Simulation summary

1. YCuCoP$_{2}$(100) surface [I$\bar{4}$m2], d$_{slab}$ = 7.7 Å: PBEsol density of states within about 0.2 eV of the Fermi energy 0.568 states/eV per atom
2. ordered PdGe$_{0.5}$Si$_{0.5}$(100) surface [Pmn2$_{1}$], d$_{slab}$ = 5.2 Å: PBEsol density of states within about 0.2 eV of the Fermi energy 0.388 states/eV per atom